wurtzite SnC, (0001)-plane biaxial strain: -0.75% | DFT (PBEsol) | harmonic mean of the directional hole effective masses: 0.248 m₀ | strain energy: 1.884 meV atom⁻¹ | mean in-plane normal stress in the tension-positive convention: -2.551 GPa